{"compound": "Zr3GeO8", "space_group": "I-42m", "system": "-0.8% uniaxial strain along [001]", "method": "DFT-HSE06", "mean transverse strain [%]": 0.160}
{"compound": "Fe₂NiB", "space_group": "I-4", "system": "ε_[001] = -0.5%, uniaxial", "method": "DFT-r2SCAN", "mean transverse strain [%]": 0.128}
{"compound": "IrCu₄Ag", "space_group": "P3m1", "system": "ε_[11-20] = +3%, uniaxial", "method": "DFT-r2SCAN", "mean transverse strain [%]": -1.118}
{"compound": "Hf₃Pt₂NiAl₃", "space_group": "P-62m", "system": "ε_[0001] = +2.4%, uniaxial", "method": "DFT-r2SCAN", "mean transverse strain [%]": -1.055}
{"compound": "Ru", "system": "ε_[11-20] = -1.5%, uniaxial", "method": "DFT-r2SCAN", "mean transverse strain [%]": 0.347}
{"compound": "BaSrCo₄O₈", "space_group": "P-3", "system": "ε_[0001] = +3%, uniaxial", "method": "DFT-PBEsol", "mean transverse strain [%]": -0.904}
{"compound": "GeAs₂Te₄", "space_group": "R-3m", "system": "ε_[11-20] = +1%, uniaxial", "method": "rev-vdW-DF2", "mean transverse strain [%]": -0.334}
{"compound": "BaMgAg₂Al", "space_group": "I-4m2", "system": "ε_[110] = -0.5%, uniaxial", "method": "DFT-r2SCAN", "mean transverse strain [%]": 0.202}
{"compound": "Co₃Si", "space_group": "P6₃/mmc", "system": "ε_[1-100] = -3%, uniaxial", "method": "DFT-r2SCAN", "mean transverse strain [%]": 0.825}
{"compound": "Ti₈Ge", "space_group": "I4/mmm", "system": "ε_[110] = +2%, uniaxial", "method": "DFT-r2SCAN", "mean transverse strain [%]": -0.765}
{"compound": "SiGe₇", "space_group": "P-4m2", "system": "ε_[001] = +1.5%, uniaxial", "method": "DFT-r2SCAN", "mean transverse strain [%]": -0.391}
{"compound": "Ti₁₂Cu₃Ni", "space_group": "I4/mmm", "system": "ε_[110] = +1%, uniaxial", "method": "DFT-r2SCAN", "mean transverse strain [%]": -0.358}
{"compound": "Ba₄Zr₃S₁₀", "space_group": "I4/mmm", "system": "ε_[110] = -1.5%, uniaxial", "method": "DFT-HSE06", "mean transverse strain [%]": 0.448}
{"compound": "InGa₄N₂As₃", "space_group": "R3m", "system": "ε_[11-20] = +1.2%, uniaxial", "method": "DFT-PBEsol", "mean transverse strain [%]": -0.337}
{"compound": "Ti2VNi3", "space_group": "R-3m", "system": "-1% uniaxial strain along [1-100]", "method": "DFT-r2SCAN", "mean transverse strain [%]": 0.268}
{"compound": "2H-NbSe2", "space_group": "P63/mmc", "system": "+1% uniaxial strain along [11-20]", "method": "r²SCAN+D3(BJ)", "mean transverse strain [%]": -0.254}
{"compound": "Hf₃ZrCN₂", "space_group": "R3m", "system": "ε_[11-20] = +1.5%, uniaxial", "method": "DFT-PBEsol", "mean transverse strain [%]": -0.381}
{"compound": "U₄ReOsAl₆", "space_group": "P-3m1", "system": "ε_[0001] = +3%, uniaxial", "method": "DFT-PBEsol", "mean transverse strain [%]": -0.846}
{"compound": "Y₅Cu₄Ga", "space_group": "P4/mmm", "system": "ε_[001] = -2.4%, uniaxial", "method": "DFT-r2SCAN", "mean transverse strain [%]": 0.646}
{"compound": "La₄SnSe₃", "space_group": "I4/mmm", "system": "ε_[110] = -0.75%, uniaxial", "method": "DFT-r2SCAN", "mean transverse strain [%]": 0.245}
{"compound": "ZnCN2", "space_group": "R-3m", "system": "-2% uniaxial strain along [1-100]", "method": "r²SCAN+rVV10", "mean transverse strain [%]": 0.528}
{"compound": "Rh₃NiGa₂", "space_group": "P-3m1", "system": "ε_[1-100] = -1%, uniaxial", "method": "DFT-r2SCAN", "mean transverse strain [%]": 0.319}
{"compound": "TaWMoN₃", "space_group": "R3", "system": "ε_[0001] = -0.75%, uniaxial", "method": "DFT-r2SCAN", "mean transverse strain [%]": 0.202}
{"compound": "Pb₃Cd₂S₃Te₂", "space_group": "R3m", "system": "ε_[1-100] = -1.5%, uniaxial", "method": "DFT-HSE06", "mean transverse strain [%]": 0.647}
{"compound": "V₂IrNi₂Si₄", "space_group": "P3m1", "system": "ε_[0001] = -1%, uniaxial", "method": "DFT-PBEsol", "mean transverse strain [%]": 0.356}
{"compound": "Cu₂NiSn", "space_group": "P4/mmm", "system": "ε_[110] = -4.5%, uniaxial", "method": "DFT-r2SCAN", "mean transverse strain [%]": 1.379}
{"compound": "MgZn₄STe₄", "space_group": "I-4m2", "system": "ε_[110] = +4.5%, uniaxial", "method": "DFT-HSE06", "mean transverse strain [%]": -1.557}
{"compound": "Cd5Mg2Te7", "space_group": "R3m", "system": "-0.8% uniaxial strain along [0001]", "method": "DFT-r2SCAN", "mean transverse strain [%]": 0.224}
{"compound": "GaAl₅P₆", "space_group": "P31m", "system": "ε_[11-20] = +0.5%, uniaxial", "method": "DFT-PBEsol", "mean transverse strain [%]": -0.127}
{"compound": "Nb₅Ir₄Pd", "space_group": "P4/mmm", "system": "ε_[001] = -1%, uniaxial", "method": "DFT-r2SCAN", "mean transverse strain [%]": 0.312}
{"compound": "UNCl", "space_group": "P4/nmm", "system": "ε_[001] = +2%, uniaxial", "method": "DFT-PBEsol", "mean transverse strain [%]": -0.403}
{"compound": "ErIrSi3", "space_group": "I4mm", "system": "+0.8% uniaxial strain along [001]", "method": "DFT-PBEsol", "mean transverse strain [%]": -0.281}